{"compound": "amorphous InGaZnO4 generated with a cooling rate of 3 K/ps", "system": "In atom (bonded to 6 O; 3.63 Å from the defect) at interstitial H (charge -1; as a hydroxyl; nearest metals Zn at 2.3 Å, Ga at 2.3 Å, In at 2.5 Å, Ga at 2.8 Å and In at 2.8 Å)", "method": "LAK on r2SCAN geometries", "remark": "such values missed their lab check, which had only other elements; a learned potential made the glass; it may ionize in a larger cell; metals trap two of the electrons, and in HSE06 such forms are almost never as stable as charge +1", "¹¹⁵In NMR quadrupolar coupling parameter C_Q [MHz]": -232}